| compound | space group | system | functional | remark | result | observed |
|---|---|---|---|---|---|---|
| Ba2MoO5 | P4mm | - | DD-RSH-CAM with spin-orbit coupling | - | calculated band gap 5.57 eV | - |
| MnFeCoGe | P42/mmc | - | revTPSS | - | density 9.01 g/cm³; states at Fermi level 0.45 per eV per atom | - |
| BaOs2B2 | I4/mmm | double counting: fixed, kelvin: 600 | r²SCAN+DMFT at 600 K with a fixed double counting, paramagnetic | - | paramagnet's gap by DMFT 0.0 eV; mass enhancement by DMFT 1.14 | - |
| Ca2CrRe2O12 | Pba2 | - | r2SCAN meta-GGA | - | volume 16.7 Å³/atom | - |
| Cu2HgSiTe4 | Pmn2_1 | temperature: 600, bands: hse06, carriers: holes, doping: 19 | AMSET without the carriers' screening of phonons (r²SCAN's bands fitted to HSE06's, with spin-orbit coupling) | - | mobility of holes at 600 K by AMSET 47 cm²/(V s); mobility of holes at 600 K by AMSET along the second-best axis 51 cm²/(V s); share of polar phonons in the pure crystal's scattering of holes at 600 K 94 %; rate at which polar phonons scatter holes in the pure crystal at 600 K 65.9 per ps; mobility with 10¹⁹ holes per cm³ at 600 K by AMSET 40 cm²/(V s); conductivity with 10¹⁹ holes per cm³ at 600 K by AMSET 63 S/cm | - |
| BiRhSe | Pbca | temperature: 600, bands: hse06, carriers: electrons, doping: 19 | phonons at Γ and the response to a field (r²SCAN+rVV10) | - | static permittivity, as AMSET was given it 34.2; polar phonon's effective energy 18 meV | - |
| In4Se2S3 | C2/m | - | r²SCAN+rVV10, for the best-conducting or the mean polarisation | - | energy of the lowest plasmon for the best-conducting or the mean polarisation 1.71 eV | - |
| InGeAsSe | R3m | - | HSE06+D3 | - | magnetic moment 0.00 μB/atom | - |
| NbSiB | Cmcm | - | r²SCAN, harmonic | - | lowest optical phonon at Γ (negative if imaginary) by r2SCAN 212 cm⁻¹; highest phonon at Γ without the LO shift by r2SCAN 734 cm⁻¹; lowest phonon among the waves that double the cell (negative if imaginary) by r2SCAN 129 cm⁻¹; most imaginary phonon (negative, or 0 if there is none) by r2SCAN 0 cm⁻¹; top of the phonon spectrum by r2SCAN 743 cm⁻¹; mean phonon frequency by r2SCAN 369 cm⁻¹ | - |
| GaSi4As | P6_3mc | (10-12) facet | r²SCAN+rVV10 | may be polar | surface energy 1.44 J/m2 | - |
| Ga4AsN5 | Pm | spin-paired calculation | r²SCAN+rVV10 | - | volume 12.2 Å³/atom | - |
| CuNiSe4 | P2_1/c | - | r2SCAN meta-GGA | - | volume 18.6 Å³/atom | - |
| Y3Ta3OsIr4PtSb6 | Pmm2 | (130) facet | r2SCAN meta-GGA | - | surface energy 1.70 J/m2 | - |
| Co2Be2B | P-3m1 | - | DFT (PBEsol) | - | shear modulus 49 GPa; Young's modulus 135 GPa | - |
| ordered Ga0.5Al0.5Cl2 | Pnna | - | r2SCAN meta-GGA | - | magnetic moment 0.00 μB/atom | - |
| Cs3MoO4 | P2_1/m | - | r²SCAN+U | - | calculated least direct gap 1.37 eV; calculated band gap with spin-orbit coupling 1.36 eV | - |
| Cs6Rb2AuTl6In5 | R-3c | temperature: 300, mass of: Au, mass: 35.0 | Boltzmann equation in r²SCAN+rVV10, with Au's mass set to 35 | - | mean width of the phonons, as a share of their frequency, at 300 K by the Boltzmann equation in r2SCAN, with one element's mass changed 18.22 % | - |
| α-MgH2 | P4_2/mnm | - | r²SCAN, without spin-orbit coupling, over all directions | - | electron effective mass 0.51 m_e | - |
| GeRuSe | Pmn2_1 | - | DD-RSH-CAM with spin-orbit coupling | - | calculated band gap 0.83 eV | - |
| Dy3PbB | Pm-3m | (310) facet | DFT (PBEsol) | - | work function 3.17 eV | - |
| ZnSnN2 | P-4m2 | (001) facet, differently terminated | r2SCAN meta-GGA | may be polar | surface energy 1.44 J/m2 | - |
| Co3RhSn3Ge3Te6 | R-3 | - | r2SCAN meta-GGA | - | lattice thermal conductivity in its best direction at 300 K by the Boltzmann equation in r2SCAN 3.39 W/(m K) | - |
| Ge3Ir2Te3 | R-3 | temperature: 300, bands: hse06, carriers: holes, doping: 19 | phonons at Γ and the response to a field (r²SCAN+rVV10) | - | static permittivity, as AMSET was given it 24.2; polar phonon's effective energy 23 meV | - |
| NbV3O10 | P4/n | - | r²SCAN+U | - | magnetic moment 0.00 μB/atom | - |
| Ni2Pt | Immm | - | r2SCAN meta-GGA | - | formation energy -0.09 eV/atom | - |
| TaAs4 | C2/c | (100) facet | r²SCAN+rVV10 | - | work function 4.86 eV | - |
| N-Nb2O5 | C2/m | - | HSE06 hybrid DFT | - | formation energy -2.75 eV/atom | Nb2O5 (phase not stated): formation enthalpy = -462.96 kcal/mol (298 K) |
| ScSiTe3 | R-3 | temperature: 600, bands: hse06, carriers: electrons, doping: 19 | AMSET without the carriers' screening of phonons (r²SCAN's bands fitted to HSE06's, with spin-orbit coupling) | - | Seebeck coefficient with 10¹⁹ electrons per cm³ at 600 K by AMSET -450 μV/K; peak power factor with electrons at 600 K by AMSET 19.0 μW/(cm K²); peak power factor with electrons at 600 K by AMSET along the best axis 28.5 μW/(cm K²); ratio of the best axis's peak power factor with electrons at 600 K by AMSET to the worst axis's at that doping 305.2; peak figure of merit with electrons at 600 K for an assumed lattice 0.81 | - |
| BaCu2O4 | Fmmm | - | HSE06+D3 | - | formation energy -1.22 eV/atom | - |
| Ba2Au3Zn | Fmmm | - | r2SCAN meta-GGA | - | width of the hyperbolic range of photon energy 0.00 eV; chroma C* 7; lightness L* 77; redness a* -3; yellowness b* 6; least plasma energy over polarisations 3.05 eV | - |
| HgNbHSe2 | P-6m2 | - | HSE06 hybrid DFT | - | calculated band gap 0.90 eV | - |
| NaBi2SbO6 | Pa-3 | gap: HSE06, wavelength: 193, period: 100, width: 30, height: 150 | r²SCAN+U with the gap of HSE06, with independent particles | - | film's refractive index n at 193 nm 2.64; film's extinction coefficient k at 193 nm 0.90 | - |